Computed values

crystal; symmetry; system; method; remark; relative energy vs. the C2 ordering with 75% heteroatomic pairs [meV per atom]
GeSiO4; P1, no. 1; P1 ordered phase, 25% dissimilar pairs; DFT (LDA); doubtful: it includes the strain energy of another functional's geometry; -7.162